First-principles data

When the reaction HCl(g) → Cl(surface) + 1/2 H2(g) on Ag(111) slab, initially bare, with Cl surface coverage of 4.6 atoms per square nanometre (0.86 nm² slab cell) is calculated with RPBE//r2SCAN+rVV10 (remark: r2SCAN+rVV10 missed its lab check), the average ΔE of reaction over the coverage range from zero to the present coverage is -0.34 eV.
We ran HSE06//r2SCAN+rVV10 on the reaction O(surface) + F2(g) → 2 F(surface) + 1/2 O2(g) on initially bare a-InGaZnO4 after replacement of 1.7 O/nm² with F (2 F per O replaced) (1.16 nm² slab cell) (remark: not checked against measurements; one patch of a glass that a learned potential made) and found that its average ΔE of reaction over the coverage range from zero to the present coverage is -5.02 eV.
We ran HSE06//r2SCAN+rVV10 on the reaction HF(g) → HF(surface, split or whole) on restructured pre-fluorinated rutile TiO2(110) carrying terminal and bridge-bonded F, following adsorption of 0.9 HF molecules per nm² (1.15 nm² slab cell) (remark: not checked against measurements; sensitive to the slab's thickness) and found that its average ΔE of reaction over the coverage range from zero to the present coverage is -0.68 eV.
When the reaction H(surface) + HF(g) → F(surface) + H2(g) on H-terminated Si(110) (one H per top Si atom) with 0.8 H per nm² replaced by F (1.25 nm² slab cell) is calculated with rev-vdW-DF2//r2SCAN+rVV10 (remark: r2SCAN+rVV10 missed its lab check on metals), the average ΔE of reaction over the coverage range from zero to the present coverage is -0.99 eV.
When the reaction 1/2 S2(g) → S(surface) on Ni(100) slab, initially bare, with S surface coverage of 1.0 atoms per square nanometre (0.96 nm² slab cell) is calculated with RPBE//r2SCAN+rVV10 (remark: r2SCAN+rVV10 missed its lab check), the average ΔE of reaction over the coverage range from zero to the present coverage is -3.05 eV.
When the reaction O(surface) + 2 HCl(g) → 2 Cl(surface) + H2O(g) on initially clean α-Al2O3(0001) surface with 2.9 O atoms per nm² each replaced by 2 Cl (1.37 nm² slab cell) is calculated with HSE06//r2SCAN+rVV10 (remark: not checked against measurements), the average ΔE of reaction over the coverage range from zero to the present coverage is -1.36 eV and the average reaction energy from 0.7 per nm² to this coverage is -1.26 eV.
When the reaction O(surface) + F2(g) → 2 F(surface) + 1/2 O2(g) on fluorinated bixbyite In2O3(111) with a bridging F density of 3.4 nm⁻², after 2-for-1 replacement of 3.4 O nm⁻² by F (1.78 nm² slab cell) is calculated with HSE06//r2SCAN+rVV10 (remark: not checked against measurements; a rebuilt layer, which a real surface needn't reach), the average ΔE of reaction over the coverage range from zero to the present coverage is -4.35 eV.
We ran rev-vdW-DF2//r2SCAN+rVV10 on the reaction HF(g) → HF(surface, split or whole) on restructured a-Si3N4 with NH2 and NH groups after adsorption of 6.9 HF molecules per nm² (1.16 nm² slab cell) (remark: not checked against measurements; a rebuilt layer, which a real surface needn't reach; its edge-sharing tetrahedra may be unusually reactive; one patch of a glass that a learned potential made) and found that its average ΔE of reaction over the coverage range from zero to the present coverage is -1.69 eV and its average reaction energy from 5.2 per nm² to this coverage is -1.21 eV.
We ran r2SCAN+rVV10 on the reaction O(surface) + F2(g) → 2 F(surface) + 1/2 O2(g) on rearranged form of bare monoclinic HfO2(001), after replacing 11.4 O per nm² by 2 F each (1.05 nm² cell) (remark: not checked against measurements; a rebuilt layer, which a real surface needn't reach) and found that its average ΔE of reaction over the coverage range from zero to the present coverage is -5.17 eV.
We ran RPBE//r2SCAN+rVV10 on the reaction 1/2 Cl2(g) → Cl(surface) on clean (100) surface of cubic TaN after uptake of 15.6 Cl atoms/nm² (0.77 nm² slab cell) (remark: not checked against measurements; a rebuilt layer, which a real surface needn't reach; r2SCAN+rVV10's magnetism here may be an artefact; the slab may be too thin; the starting surface has a lower form) and found that its average ΔE of reaction over the coverage range from zero to the present coverage is -1.88 eV and its average reaction energy from 10.4 per nm² to this coverage is -1.86 eV.
We ran rev-vdW-DF2//r2SCAN+rVV10 on the reaction HCl(g) → Cl(surface) + 1/2 H2(g) on Pt(111) slab, initially bare, with Cl surface coverage of 1.2 atoms per square nanometre (0.80 nm² slab cell) (remark: r2SCAN+rVV10 missed its lab check; r2SCAN+rVV10's magnetism here may be an artefact) and found that its average ΔE of reaction over the coverage range from zero to the present coverage is -0.59 eV.
We ran HSE06//r2SCAN+rVV10 on the reaction 1/2 Cl2(g) → Cl(surface) on initially bare AlN(10-10), after adsorbing 13.0 Cl per nm² (0.93 nm² cell) (remark: not checked against measurements; a rebuilt layer, which a real surface needn't reach) and found that its average ΔE of reaction over the coverage range from zero to the present coverage is -1.07 eV and its average reaction energy from 8.6 per nm² to this coverage is -0.41 eV.
When the reaction O(surface) + Cl2(g) → 2 Cl(surface) + 1/2 O2(g) on initially bare, fully dehydroxylated (siloxane-bridged) α-quartz SiO2(0001) after loss of 1.4 O/nm² and uptake of 2 Cl per O lost (1.44 nm² slab cell) is calculated with r2SCAN+rVV10 (remark: not checked against measurements; a rebuilt layer, which a real surface needn't reach), the average ΔE of reaction over the coverage range from zero to the present coverage is 0.81 eV.
We ran RPBE//r2SCAN+rVV10 on the reaction H(surface) + HF(g) → F(surface) + H2(g) on 4H-SiC(0001), with one H on each top Si atom, after replacing 1.0 H per nm² by F (0.98 nm² slab cell) (remark: r2SCAN+rVV10 missed its lab check on metals; on the hexagonally stacked one of this polytype's two terraces) and found that its average ΔE of reaction over the coverage range from zero to the present coverage is -1.12 eV.
We ran rev-vdW-DF2//r2SCAN+rVV10 on the reaction 1/2 Br2(g) → Br(surface) on (010) face of orthorhombic NiSi (Pnma, b shortest), initially bare, with bromine adsorbed at an areal density of 10.6 atoms nm⁻² (1.13 nm² slab cell) (remark: not checked against measurements; a rebuilt layer, which a real surface needn't reach; the starting surface has a lower form) and found that its average ΔE of reaction over the coverage range from zero to the present coverage is -1.45 eV and its average reaction energy from 7.1 per nm² to this coverage is -0.99 eV.
We ran RPBE//r2SCAN+rVV10 on the reaction HBr(g) → Br(surface) + 1/2 H2(g) on Ge(100)-p(2×2) + 7.8 Br/nm², adsorbed on the bare buckled-dimer surface (1.28 nm² slab cell) (remark: r2SCAN+rVV10 missed its lab check on metals; a rebuilt layer, which a real surface needn't reach) and found that its average ΔE of reaction over the coverage range from zero to the present coverage is -0.68 eV.
When the reaction OH(surface) + 1/2 F2(g) → F(surface) + 1/2 O2(g) + 1/2 H2(g) on hydroxylated m-ZrO2(-111) (4.5 bridging OH nm⁻²) after exchange of 0.8 OH nm⁻² for F (1.33 nm² slab cell) is calculated with r2SCAN+rVV10 (remark: not checked against measurements), the average ΔE of reaction over the coverage range from zero to the present coverage is -0.88 eV.
When the reaction H2O(g) → O(surface) + H2(g) on Cu(100) slab, initially bare, with O surface coverage of 7.9 atoms per square nanometre (1.01 nm² slab cell) is calculated with r2SCAN+rVV10 (remark: this method missed its lab check), the average ΔE of reaction over the coverage range from zero to the present coverage is 0.41 eV.
When the reaction HCl(g) → HCl(surface, split or whole) on hydroxylated β-Ga2O3(010), with 5.8 terminal OH and 5.8 bridging OH per nm², after adsorbing 0.7 HCl per nm² (1.37 nm² cell) is calculated with HSE06//r2SCAN+rVV10 (remark: not checked against measurements), the average ΔE of reaction over the coverage range from zero to the present coverage is -1.22 eV.
We ran RPBE//r2SCAN+rVV10 on the reaction HF(g) → HF(surface, split or whole) on hydroxylated rutile SnO2(110), with 4.7 terminal OH and 4.7 bridging OH per nm², after adsorbing 0.8 HF per nm² (1.29 nm² slab cell) (remark: not checked against measurements; sensitive to the slab's thickness) and found that its average ΔE of reaction over the coverage range from zero to the present coverage is -0.58 eV.
We ran r2SCAN+rVV10 on the reaction F(g) → F(surface) on Ir(111) slab, initially bare, with F surface coverage of 3.9 atoms per square nanometre (0.76 nm² slab cell) (remark: this method missed its lab check) and found that its average ΔE of reaction over the coverage range from zero to the present coverage is -3.51 eV.
We ran rev-vdW-DF2//r2SCAN+rVV10 on the reaction Cl(g) → Cl(surface) on W(110) slab, initially bare, with Cl surface coverage of 3.5 atoms per square nanometre (0.85 nm² slab cell) (remark: r2SCAN+rVV10 missed its lab check) and found that its average ΔE of reaction over the coverage range from zero to the present coverage is -4.25 eV.
When the reaction 1/2 F2(g) → F(surface) on Mo(110), with half a layer of O in threefold hollows (2×1), after adsorbing 10.7 F per nm² (1.12 nm² cell) is calculated with rev-vdW-DF2//r2SCAN+rVV10 (remark: r2SCAN+rVV10 missed its lab check; a rebuilt layer, which a real surface needn't reach), the average ΔE of reaction over the coverage range from zero to the present coverage is -3.42 eV and the average reaction energy from 7.2 per nm² to this coverage is -2.84 eV.
We ran rev-vdW-DF2//r2SCAN+rVV10 on the reaction H(g) → H(surface) on Al(110) slab, initially bare, with H surface coverage of 6.7 atoms per square nanometre (0.90 nm² slab cell) (remark: r2SCAN+rVV10 missed its lab check; a rebuilt layer, which a real surface needn't reach) and found that its average ΔE of reaction over the coverage range from zero to the present coverage is -2.43 eV.